r²SCANh run on BaNiO₂ [No. 152], ↑↑↓ finished: net magnetization = 0.17 μB per atom
mTASK run on LaHfNbO₆ [No. 149] (remark: doubtful: the run may have ended in a false, metastable or unconverged electronic or spin state) finished: me* = 1.83 m_e
SevenNet-0 (machine-learned potential) run on Cs2BaCdAs2 [C2] finished: V/N = 40.3 Å³/atom
r2SCAN run on Rb₂GeClBr₅ [No. 107] finished: V/N = 31.9 Å³/atom